Simulation summary

Crystal & Symmetry & Case & Functional & Remark & Result & experiment \\
\hline
Mg$_{4}$Mn$_{3}$Ga$_{3}$ & P6$_{3}$/mmc & - & r²SCAN & - & ρ 4.49 g/cc; E$_{hull}$ (compound itself excluded from the hull) -1 meV per atom; cohesion energy 2.67 eV/atom; total density of states (TDOS) at E$_{F}$ 0.42 per eV per atom & - \\
Mn3Si & Pm-3n & (111) surface & r²SCAN & - & surface energy 1.51 J/m^2 & - \\
Cd4TeSe3 & R3m & - & r2SCAN+rVV10 & - & formation enthalpy -0.66 eV/atom & - \\
Cr$_{2}$O$_{3}$ & R$\bar{3}$c & - & r2SCAN+U & - & computed bandgap energy 3.03 eV & band gap = 3.5 eV (eskolaite) \\
Nd2ZrVO6 & P21/c & - & r²SCAN & - & formation enthalpy -3.42 eV/atom & - \\
ScVN$_{2}$ & Fd$\bar{3}$m & - & r²SCAN & - & formation enthalpy -1.69 eV/atom & - \\
SnGe$_{5}$Si & P$\bar{1}$ & - & r²SCAN & - & formation enthalpy 0.03 eV/atom & - \\
Cu3Au-type NiPt$_{3}$ & - & - & r²SCAN & - & shear modulus 95 GPa; E 254 GPa & - \\
Mg$_{3}$TiSe$_{5}$ & P2$_{1}$/m & - & r2SCAN+rVV10 & - & ρ 4.47 g/cc; E$_{hull}$ (compound itself excluded from the hull) 27 meV per atom; cohesion energy 4.04 eV/atom & - \\
LaYCrO$_{6}$ & P$\bar{1}$ & - & r²SCAN & - & ρ 5.25 g/cc; E$_{hull}$ (compound itself excluded from the hull) 0 meV per atom; cohesion energy 6.20 eV/atom & - \\
Y$_{2}$Tc$_{2}$O$_{7}$ & Fd$\bar{3}$m & - & r²SCAN & not an altermagnet & transport spin polarization for the optimal current direction 0.00 %; max. AM spin splitting 0.00 eV; mean altermagnetic band splitting 0.000 eV & - \\
Tc2ZnSi3 & C2/c & - & r²SCAN & - & shear modulus 133 GPa; E 331 GPa & - \\
Sr2LaScO5 & P1 & - & r²SCAN & - & volume per atom 15.5 Å3/atom & - \\
Cu3WO5 & Pc & - & r2SCAN+U & the magnetic order is undecided & largest atom-resolved magnetic moment 0.60 μ_B; μ$_{0M}$ 0.10 T; energy of the lowest non-ferromagnetic order relative to the ferromagnetic state 0.0 meV per magnetic atom & - \\
MgSnO & P4/mmm & - & r2SCAN+rVV10 & - & computed bandgap energy 0.00 eV & - \\
cubic perovskite TlMnCl$_{3}$ & Pm$\bar{3}$m & - & r2SCAN+U+rVV10 & - & volume per atom 24.8 Å3/atom & - \\